Computed values

We ran DFT (LDA) on TiTaCN (Pmm2) and found that its DOS near E_F (about ±0.2 eV) is 0.789 states/eV per atom and its average v_F is 2.697 10⁵ m/s. When Ag₃Co₂Ti₃ (P6̄2m) (fixed Ti₃Co₂Cu₃ cell) is calculated with DFT (r2SCAN), the lowest Γ-point phonon frequency excluding acoustic modes (imaginary reported as negative) is 87.13 cm-1. We ran PET-OMAD-S (machine-learned potential) on In2Te5 (I4/m) and found that its bulk modulus B is 23 GPa. When Al₂GaInSb₄ (Cm) is calculated with hybrid DFT (HSE06), the lattice constant a is 14.67 Å, the b is 4.420 Å, the unit cell dimension c is 7.661 Å, the density is 4.924 g cm⁻³, the mean NN distance is 2.680 Å and the interaxial angle β in the conventional cell is 100.0 degrees. We ran PET-OMAD-S+D3(BJ) (machine-learned potential) on CaRbCsH₄ (I4mm) and found that its elastic constant C44 is 12.27 GPa, its ν_H is 0.198, its aggregate compressional wave velocity V_P is 3.627 km s⁻¹, its v_t (polycrystal) is 2.226 km s⁻¹ and its elastic Debye temperature θ_D is 268.7 K. We ran DFT (PBEsol) on AlZrHf₂C₄ (Pmmm) and found that its lattice constant a is 3.235 Å, its b is 4.590 Å, its unit cell dimension c is 6.398 Å, its density is 9.145 g cm⁻³ and its mean NN distance is 2.258 Å. We ran hybrid DFT (HSE06) on GaIr₃Ti₂ (P4/mmm) and found that its DOS near E_F (about ±0.2 eV) is 0.672 states/eV per atom. We ran DFT (PBEsol) on RhNaS₂ (P3̄m1) and found that its volume is 17.5 Å^3/atom. We ran SevenNet-0 (machine-learned potential) on Ag₈SeF₆ (R3̄) and found that its volume is 15.9 Å^3/atom. We ran vdW-DF-cx on HOF (P2₁2₁2₁) (remark: doubtful: it relaxed to a cell whose proportions differ from the given one's by over 8%; without LO-TO splitting) and found that its maximum zone-center phonon frequency (no LO-TO splitting) is 2833 cm-1. When Zn₂AuBa (R3m) is calculated with PET-OMAD-S (machine-learned potential) (remark: without LO-TO splitting), the maximum zone-center phonon frequency (no LO-TO splitting) is 183 cm-1. We ran WC on KNa2P (Pmmn) and found that its volume is 27.8 Å^3/atom.